Simulation summary

H2CoSO5 in C2/c, N substituting for O (next to 1 H and 1 S), 5% N by r2SCAN => total spin magnetic moment of the cell 13 μB, maximum site-projected spin moment 2.881 μB
Fr2LiInCl6 in Fm-3m, neutral Li vacancy, 40-atom cell by PBEsol (remark: doubtful: the moment doesn't fit the electron count, so bands are partly filled on this k-mesh) => total spin magnetic moment of the cell 0.892 μB, maximum site-projected spin moment 0.048 μB
LiNbO3-type MgTiO3 in R3c, #161, Fe replacing Mg, 1 out of 8 by BEEF-vdW => total spin magnetic moment of the cell 4 μB, maximum site-projected spin moment 3.605 μB
chalcopyrite AgGaSe2, Cu replacing Ga, 1 out of 8 by PBEsol (remark: doubtful) => total spin magnetic moment of the cell 0.495 μB, maximum site-projected spin moment 0.054 μB
Rb3K2AuBi2 in R-3m, #166, neutral Au-site vacancy, 32-atom supercell by HSE06 => total spin magnetic moment of the cell 1 μB, maximum site-projected spin moment 0.193 μB
CuAl2O4 spinel, Cl replacing O, doped with 3.12% chlorine by HISS => total spin magnetic moment of the cell 7 μB, maximum site-projected spin moment 0.832 μB
β-OsP4 in P-1, S substituting for P (site 4 of 6), 1 in 36 by r2SCAN => total spin magnetic moment of the cell 1 μB, maximum site-projected spin moment 0.281 μB
CsNa2H3 in Immm, #71, Ca replacing Na, 1 out of 18 by r2SCAN => total spin magnetic moment of the cell 1 μB, maximum site-projected spin moment 0.079 μB
Sr2CaO3 in P-3m1, #164, Rb replacing Sr, 1 out of 8 by r²SCAN+D4 => total spin magnetic moment of the cell 1 μB, maximum site-projected spin moment 0.141 μB
Sc2Ga2GeO8 in C2/m, #12, neutral Sc-site vacancy, 26-atom supercell by r2SCAN => total spin magnetic moment of the cell 3 μB, maximum site-projected spin moment 0.796 μB
orthorhombic perovskite CaHfO3, neutral Hf-site vacancy, 40-atom supercell by r2SCAN => total spin magnetic moment of the cell 4 μB, maximum site-projected spin moment 0.715 μB
MgCN2 in R-3m, #166, Ga replacing Mg, doped with 6.25% gallium by HLE17 => total spin magnetic moment of the cell 0.991 μB, maximum site-projected spin moment 0.412 μB